First-principles data

At the rev-vdW-DF2 level, the reaction Mo(CH2CHCH2)Cp(CO)2(g) + 5/2 N2H4(g) → Mo(s) + CH2CCH2(g) + 5 HCN(g) + 2 CO(g) + 11/2 H2(g) (remark: this method missed its lab check, putting depositions too far uphill) shows a reaction energy (electronic) of 9.03 eV, a thermodynamic driving force as ΔG of reaction at 200 °C, each gas at 1 bar of 0.38 eV, a thermodynamic driving force as ΔG of reaction at 300 °C, each gas at 1 bar of -1.07 eV and a thermodynamic driving force as ΔG of reaction at 400 °C, each gas at 1 bar of -2.52 eV.
According to rev-vdW-DF2, the reaction Ru(cymene)(tmm)(g) + 9 H2(g) + 3 NH3(g) → Ru(s) + 3 HCN(g) + 11 CH4(g) (cymene: p-cymene, tmm: trimethylenemethane) (remark: this method missed its lab check, putting depositions too far uphill) has a reaction energy (electronic) of -4.74 eV, a thermodynamic driving force as ΔG of reaction at 200 °C, each gas at 1 bar of -5.51 eV, a thermodynamic driving force as ΔG of reaction at 300 °C, each gas at 1 bar of -5.84 eV and a thermodynamic driving force as ΔG of reaction at 400 °C, each gas at 1 bar of -6.13 eV.
At the optB88-vdW//rev-vdW-DF2 level, the reaction Ir(acac)(CO)2(g) + 27/2 H2O2(g) → Ir(s) + 7 CO2(g) + 17 H2O(g) (acac: acetylacetonate) (remark: this method missed its lab check, putting depositions too far uphill) shows a reaction energy (electronic) of -42.05 eV, a thermodynamic driving force as ΔG of reaction at 200 °C, each gas at 1 bar of -48.33 eV, a thermodynamic driving force as ΔG of reaction at 300 °C, each gas at 1 bar of -49.57 eV and a thermodynamic driving force as ΔG of reaction at 400 °C, each gas at 1 bar of -50.78 eV.
According to optB88-vdW//rev-vdW-DF2, the reaction Rh(acac)(cod)(g) + 24 H2O(g) → Rh(s) + 13 CO2(g) + 67/2 H2(g) (acac: acetylacetonate, cod: 1,5-cyclooctadiene) (remark: this method missed its lab check, putting depositions too far uphill) has a reaction energy (electronic) of 11.00 eV, a thermodynamic driving force as ΔG of reaction at 200 °C, each gas at 1 bar of -6.43 eV, a thermodynamic driving force as ΔG of reaction at 300 °C, each gas at 1 bar of -8.81 eV and a thermodynamic driving force as ΔG of reaction at 400 °C, each gas at 1 bar of -11.27 eV.